DFT results

Al$_{3}$Ga$_{3}$NAs$_{5}$ [Pm], +2.4% uniaxial strain along [001], other dimensions held by PBEsol => mean distance to the nearest neighbour 2.286 Å, shortest distance from Al to its first shell of neighbours 1.934 Å, longest distance from Al to its first shell of neighbours 2.453 Å
BAlNP [R3m], +2% biaxial strain in the (0001) plane, other dimensions held by PBEsol => mean distance to the nearest neighbour 1.783 Å, shortest distance from N to its first shell of neighbours 1.594 Å, longest distance from N to its first shell of neighbours 1.594 Å
AuPb4 [Ccce], +4.5% shear strain between [100] and [001] by PBEsol => mean distance to the nearest neighbour 2.929 Å, shortest distance from Pb to its first shell of neighbours 2.910 Å, longest distance from Pb to its first shell of neighbours 3.031 Å
ZrMnO$_{3}$ [R$\bar{3}$], on the lattice of MnTiO3 by PBE => mean distance to the nearest neighbour 1.995 Å, mean distance from the Zr site to its 6 nearest neighbours 2.077 Å
MoTiPdSe$_{6}$, two-dimensional crystal, +2.4% biaxial strain in its plane by PBE => mean distance to the nearest neighbour 2.537 Å, height between the outermost atoms 3.807 Å, shortest distance from Pd to its first shell of neighbours 2.474 Å, longest distance from Pd to its first shell of neighbours 2.498 Å
SnHfSi$_{2}$O$_{8}$ [Pm], on the lattice of SnGeSi2O8 by PBEsol => mean distance to the nearest neighbour 1.826 Å, mean distance from the Hf site to its 6 nearest neighbours 2.000 Å
tetragonal Nb$_{4}$N$_{3}$, +1.5% biaxial strain in the (110) plane, other dimensions held by PBE => mean distance to the nearest neighbour 2.204 Å, shortest distance from N to its first shell of neighbours 2.195 Å, longest distance from N to its first shell of neighbours 2.217 Å
indium vanadate [I4$_{1}$/a], on the lattice of YVO4 by PBEsol => mean distance to the nearest neighbour 1.835 Å, mean distance from the In site to its 8 nearest neighbours 2.337 Å